Simulation summary

A Zn atom (neighbours O at 1.89, 1.92 and 1.92 Å; H at 1.68 Å; nearest metal Ga at 2.82 Å; 1.68 Å from the defect) at an O vacancy holding two H (charge +1; as two H on metals; the missing O was bonded to 2 In and 2 Zn; nearest metals In at 2.0 Å, In at 2.2 Å, Zn at 2.2 Å, Zn at 2.3 Å and Ga at 3.4 Å) in low-density a-InGaZnO4 model with ρ = 5.24 g·cm⁻³ was studied in LAK on r2SCAN geometries (remark: a learned potential made the glass; the isotropic part lacks core polarization; this form is never the stable one in HSE06), where its isotropic value of the ⁶⁷Zn hyperfine A tensor equals -42.8 MHz, its principal ⁶⁷Zn hyperfine coupling constant of smallest magnitude equals -27.0 MHz, its ⁶⁷Zn hyperfine coupling Ayy (intermediate-magnitude principal value) equals -36.4 MHz and its principal value of A(⁶⁷Zn) with the largest magnitude equals -65.0 MHz.